ωB97X-D3(BJ) predicts that Ru(CO)3 + SiH2Cl2 → RuH(SiHCl2)(CO)3 (gas phase, oxidative addition) has a Hirshfeld atomic charge q(Ru) in the product of 0.18 e.